First-principles data

1. Mo-doped MgZnO2 (Pmc2₁), 6.25% Mo_Mg, 1.3×10²¹ cm⁻³, ordered alloy, periodic array of neutral dopants, at the undoped r2SCAN lattice, site symmetry 1, no spin-orbit coupling: HSE06 on r2SCAN geometries (remark: not checked against measurements; another form is close in energy, and other methods may prefer it) mean energy of the lowest Mo d resonance in the majority spin channel of the conduction band relative to the VBM 5.34 eV, low-energy edge of the first majority-spin molybdenum d level in the conduction band, referenced to the valence band top 5.33 eV, upper band edge of the lowest majority-channel Mo d state in the conduction band relative to the VBM 5.36 eV, electron filling of the lowest-lying majority-spin molybdenum d level within the conduction band 0.0 %, Mo contribution to the lowest Mo d level in the conduction band, majority-spin channel 69 %